First-principles data

Within PET-OMat-S (machine-learned potential), Pd6Ag5Bi (space group No. 65) is found to have a volume per atom of 17.1 Å3/atom.